{"compound": "Hf₂MoPd (110) surface", "space_group": "Fm3̄m, #225", "system": "thickness t = 11.5 Å", "method": "DFT-r2SCAN", "average nearest-neighbor distance [Å]": 2.794, "vertical distance between the film's topmost and bottommost nuclei [Å]": 9.201, "shortest interatomic distance d_min [Å]": 2.766}
{"compound": "GdLuO₃ (001) surface", "space_group": "Pnma, #62", "system": "thickness t = 11.2 Å", "method": "DFT-PBEsol", "average nearest-neighbor distance [Å]": 2.170, "vertical distance between the film's topmost and bottommost nuclei [Å]": 9.897, "shortest interatomic distance d_min [Å]": 2.076}
{"compound": "W₄Mo₃ (112̄0) surface", "space_group": "R3m, #160", "system": "thickness t = 11.1 Å", "method": "DFT-r2SCAN", "average nearest-neighbor distance [Å]": 2.672, "vertical distance between the film's topmost and bottommost nuclei [Å]": 8.799, "shortest interatomic distance d_min [Å]": 2.644}
{"compound": "Ca₄In₂O (001) surface", "space_group": "I4₁/amd, #141", "system": "thickness t = 20.5 Å", "method": "DFT-r2SCAN", "average nearest-neighbor distance [Å]": 2.651, "vertical distance between the film's topmost and bottommost nuclei [Å]": 18.97, "shortest interatomic distance d_min [Å]": 2.333}
{"compound": "Co₄Ga₃Al (110) surface", "space_group": "P4/mmm, #123", "system": "thickness t = 10.0 Å", "method": "DFT-PBEsol", "average nearest-neighbor distance [Å]": 2.415, "vertical distance between the film's topmost and bottommost nuclei [Å]": 8.424, "shortest interatomic distance d_min [Å]": 2.356}
{"compound": "BaAg₂GeS₄ (001) surface", "space_group": "I222, #23", "system": "thickness t = 8.0 Å", "method": "DFT-HSE06", "average nearest-neighbor distance [Å]": 2.421, "vertical distance between the film's topmost and bottommost nuclei [Å]": 6.714, "shortest interatomic distance d_min [Å]": 2.217}
{"compound": "Y₈IrZn₂ (100) surface", "space_group": "C2/m, #12", "system": "thickness t = 8.4 Å", "method": "DFT-r2SCAN", "average nearest-neighbor distance [Å]": 2.841, "vertical distance between the film's topmost and bottommost nuclei [Å]": 6.741, "shortest interatomic distance d_min [Å]": 2.805}
{"compound": "Rb₂ReI₆ (111) surface", "space_group": "Fm3̄m, #225", "system": "thickness t = 6.5 Å", "method": "DFT-HSE06", "remark": "not the ground state", "average nearest-neighbor distance [Å]": 2.966, "vertical distance between the film's topmost and bottommost nuclei [Å]": 3.190, "shortest interatomic distance d_min [Å]": 2.734}
{"compound": "Mg₂ScCu (100) surface", "space_group": "I4/mmm, #139", "system": "thickness t = 8.9 Å", "method": "DFT-r2SCAN", "average nearest-neighbor distance [Å]": 2.747, "vertical distance between the film's topmost and bottommost nuclei [Å]": 6.717, "shortest interatomic distance d_min [Å]": 2.591}
{"compound": "MgAg₂Cu (100) surface", "space_group": "I4̄m2, #119", "system": "thickness t = 9.8 Å", "method": "DFT-r2SCAN", "average nearest-neighbor distance [Å]": 2.735, "vertical distance between the film's topmost and bottommost nuclei [Å]": 8.146, "shortest interatomic distance d_min [Å]": 2.681}
{"compound": "CrTi2ZrN4", "space_group": "R3m", "system": "(11-20) surface, 6.1 Å film", "method": "DFT-PBEsol", "average nearest-neighbor distance [Å]": 1.984, "vertical distance between the film's topmost and bottommost nuclei [Å]": 4.677, "shortest interatomic distance d_min [Å]": 1.914}
{"compound": "Cr₂Rh₃Pt₄ (100) surface", "space_group": "C2/m, #12", "system": "thickness t = 8.1 Å", "method": "DFT-r2SCAN", "remark": "not the ground state; doubtful", "average nearest-neighbor distance [Å]": 2.624, "vertical distance between the film's topmost and bottommost nuclei [Å]": 6.580, "shortest interatomic distance d_min [Å]": 2.595}